Calculated properties

Task: estimate the MACE-MPA-0 (machine-learned potential) result for ordered Ba₀.₅Ca₀.₅F₂ (space group R-3m, #166).
Answer: volume 17.4 Å^3/atom